- YAu2Zn6 (space group P4/mmm), 197Au Mössbauer spectrum: DFT-r2SCAN Au quadrupole splitting -1.73 mm/s, electric field gradient (EFG) Vzz at gold nuclei -16.4 ×10²¹ V/m², ηQ(Au) 0.00
- RbLiBiF6 (space group P-31c): DFT-HSE06 calculated bandgap energy 1.5 eV
- Hf7O16Ti (space group P1), substitutional F on the O site (F_O), Wyckoff position 1a at (0.35, 0.71, 0.39), chemical potentials most favourable to the defect: r²SCAN with HSE06 band edges (remark: further charges may be stable) defect formation energy at mid-gap -0.84 eV
- CoIrPd (space group Pmmn): r²SCAN with spin–orbit coupling μ_orb of Co (spins ∥ a) 0.088 Bohr magnetons, μ_orb of Pd (spins ∥ a) 0.017 Bohr magnetons, orbital moment μL of Pd for b-axis magnetisation 0.024 Bohr magnetons
- cubic barium stannate, interstitial H atom (H_i), at the allowed chemical potentials that minimize its formation energy: r²SCAN with HSE06 band edges defect formation energy at mid-gap -0.19 eV
- CdSe3Zn2 (space group Cc): r²SCAN+rVV10 rms vibrational amplitude of Cd in the a direction at 298 K 0.130 Å, b-axis RMS displacement of Cd at 298 K 0.129 Å, rms vibrational amplitude of cadmium in the c direction at 298 K 0.133 Å, rms vibrational amplitude of Zn in the a direction at 298 K 0.119 Å, b-axis RMS displacement of Zn at 298 K 0.118 Å, rms vibrational amplitude of zinc in the c direction at 298 K 0.119 Å
- Fe2MnRu (space group I4/mmm): r²SCAN with spin–orbit coupling Mn orbital magnetic moment (spin quantization axis along c) 0.026 Bohr magnetons, Fe orbital magnetic moment (spin quantization axis along c) 0.065 Bohr magnetons, Ru orbital magnetic moment (spin quantization axis along c) 0.020 Bohr magnetons, μ_orb of Mn (spins ∥ a) 0.013 Bohr magnetons, μ_orb of Fe (spins ∥ a) 0.061 Bohr magnetons, μ_orb of Ru (spins ∥ a) 0.007 Bohr magnetons
- non-crystalline Sn33.33O66.67, interstitial Ag atom (Ag_i), site-averaged: DFT-HSE06 (remark: this method missed its lab check; a learned potential made the glass; only 3 of 6 sites gave a value) vertical CTL (+3 → +2) vs. VBM 2.01 eV, vertical CTL (+3 → +2) depth from the CBM 0.25 eV
- Ag2CdSiTe3Se (space group Cm): r²SCAN+rVV10 rms vibrational amplitude of Se in the a direction at 298 K 0.119 Å, b-axis RMS displacement of Se at 298 K 0.157 Å, rms vibrational amplitude of selenium in the c direction at 298 K 0.118 Å
- Ag2U3S8 (space group C2/m): r²SCAN+rVV10 shifted to the HSE06 gap principal refractive index at 589 nm (16° from a) 3.04, refractive index along the b axis at 589 nm 3.13, n (λ = 589 nm, E at 22° to c) 3.45
- Cl2I2Tc (space group Immm): r²SCAN with spin–orbit coupling orbital moment μL of Tc for b-axis magnetisation 0.051 Bohr magnetons, μ_orb of Tc (spins ∥ a) 0.045 Bohr magnetons
- K2PtC2 (space group P-3m1): r²SCAN shifted to the HSE06 gap with spin–orbit coupling direct absorption onset at α = 10 μm⁻¹ 1.79 eV, α at 589 nm (direct transitions only) 19 per μm
- amorphous Sc0.7Ga0.3O1.5 on 4H-SiC: DFT-r2SCAN (remark: a learned potential made the glass) density ρ of the insulating film 4.095 g/cm³, ε∞ of the gate dielectric 3.966
- Sn6TiV6 (space group P6/mmm): DFT-r2SCAN Bader volume averaged over Ti sites 13.1 Å³, Bader volume averaged over V sites 12.6 Å³, Bader volume averaged over Sn sites 24.6 Å³
- C12H14FeN4O6 (space group P-1): r²SCAN+rVV10 shifted to the HSE06 gap index of refraction at 589 nm 1.64
- wurtzite indium nitride, substitutional S on the N site (S_N), in equilibrium with the competing phases the host would decompose into: r²SCAN with HSE06 band edges (remark: further charges may be stable; Its formation energy is below zero at every Fermi level, so either the crystal takes up this defect in bulk, or a competing phase that would limit it isn't listed) defect formation energy at mid-gap -0.64 eV